Simulation summary

Task: estimate the PBE0-D3(BJ) result for the gas-phase reaction Cr(C6H6)2 → Cr(C6H6) + C6H6 (remark: not checked against measurements).
Answer: bond dissociation enthalpy (BDE) at 298 K 198.9 kJ mol⁻¹ and ΔS_rxn at 298 K and 1 bar 251 J/(mol K)

Q: What does PBE0-D3(BJ) give for the gas-phase reaction CoBr → Co + Br?
A: The bond dissociation enthalpy (BDE) at 298 K is 303.2 kJ mol⁻¹ and the ΔS_rxn at 298 K and 1 bar is 100 J/(mol K).

Task: estimate the ωB97M-V//PBE0-D3(BJ) result for the gas-phase reaction PMe2(iPr) → PMe2 + iPr.
Answer: bond dissociation enthalpy (BDE) at 298 K 290.9 kJ mol⁻¹, reaction Gibbs energy, ΔrG, at T = 298 K and p = 1 bar 231 kJ mol⁻¹, reaction Gibbs energy, ΔrG, at T = 500 K and p = 1 bar 191 kJ mol⁻¹ and reaction Gibbs energy, ΔrG, at T = 700 K and p = 1 bar 151 kJ mol⁻¹

Task: estimate the CCSD(T)//PBE0-D3(BJ) result for the gas-phase reaction MoCl6 → MoCl5 + Cl.
Answer: bond dissociation enthalpy (BDE) at 298 K 112.0 kJ mol⁻¹

Task: estimate the CCSD(T)//PBE0-D3(BJ) result for the gas-phase reaction ScPh3 → ScPh2 + Ph (remark: not checked against measurements).
Answer: bond dissociation enthalpy (BDE) at 298 K 364.5 kJ mol⁻¹

Q: What does PBE0-D3(BJ) give for the gas-phase reaction MoFCl4 → MoFCl3 + Cl?
A: The bond dissociation enthalpy (BDE) at 298 K is 205.6 kJ mol⁻¹ and the ΔS_rxn at 298 K and 1 bar is 142 J/(mol K).

Q: What does ωB97M-V//PBE0-D3(BJ) give for the gas-phase reaction Te(tBu)2 → Te(tBu) + tBu (remark: spin-orbit coupling is treated only roughly)?
A: The bond dissociation enthalpy (BDE) at 298 K is 187.0 kJ mol⁻¹, the reaction Gibbs energy, ΔrG, at T = 298 K and p = 1 bar is 127 kJ mol⁻¹, the reaction Gibbs energy, ΔrG, at T = 500 K and p = 1 bar is 85 kJ mol⁻¹ and the reaction Gibbs energy, ΔrG, at T = 700 K and p = 1 bar is 44 kJ mol⁻¹.

Q: What does ωB97M(2)//PBE0-D3(BJ) give for the gas-phase reaction SeCl(OiPr) → SeCl + OiPr (remark: not checked against measurements)?
A: The bond dissociation enthalpy (BDE) at 298 K is 246.2 kJ mol⁻¹.